ZrTeSe$_{4}$ in C2/m, freestanding sheet, 1 layer by r2SCAN+D3(BJ) => theoretical bandgap energy 1.15 eV
ScTeSe$_{4}$ in C2/m, freestanding sheet, 1 layer by HSE06+D3(BJ) => density of states within about 0.2 eV of the Fermi energy 0.434 states/eV per atom
InPdGd(10$\bar{1}$0) in P$\bar{6}$2m, 6.6 Å film by DFT (PBEsol) => mean nearest-neighbor separation 2.809 Å, separation of the film's two opposite outermost atomic planes 4.994 Å, minimum distance between any two atoms 2.723 Å
ScMnGe in P31m by HSE12s => density of states within about 0.4 eV of the Fermi energy 0.357 states/eV per atom, degree of spin polarisation around E$_{F}$ -72.74 %, largest local magnetic moment (spin contribution) 4.296 μB
Cs$_{5}$H$_{4}$Br in C2/m by r2SCAN+D3(BJ) (remark: doubtful) => hole effective mass m$_{h}$* harmonically averaged over directions 1.763 m_0
Mg$_{4}$BaGeSi$_{2}$ in P4/mmm, neutral point defect $\mathrm{V_{Ba}}$, 32-atom cell by HSE06 hybrid DFT => density of states within about 0.4 eV of the Fermi energy 0.198 states/eV per atom
InFe$_{2}$Hf$_{3}$(101) in P4/mmm, 11.7 Å film by DFT (PBEsol) => surface energy γ 2.18 J m⁻²
Zn$_{2}$CaRb$_{2}$Se$_{2}$S$_{2}$ in Cm by TASK => average electron effective mass 0.53 m_0
SnHf$_{2}$Se$_{6}$, vanadium substituting for Sn in a sheet, 1 in 4 by HSE06 hybrid DFT => theoretical max. energy gap near E$_{F}$ 0.901 eV, theoretical occupied-unoccupied gap 0.901 eV, total spin magnetic moment of the cell 1 μB, largest local magnetic moment (spin contribution) 1.148 μB
Mo$_{3}$Nb$_{2}$S$_{7}$Se$_{3}$ in Cm, neutral point defect $\mathrm{S_{Mo}}$ (next to 4 S and 2 Se), 45-atom cell, from the pure elements by MACE-MPA-0 (machine-learned potential) (remark: doubtful: it includes the strain energy of another functional's geometry) => formation enthalpy 4.64 eV
Ni$_{5}$Ge in Cmmm by DFT (PBEsol) => bulk elastic modulus 222 GPa
Mo$_{2}$TaCN$_{2}$ in P$\bar{6}$m2 by DFT (PBEsol) => formation energy from the elements -0.73 eV atom⁻¹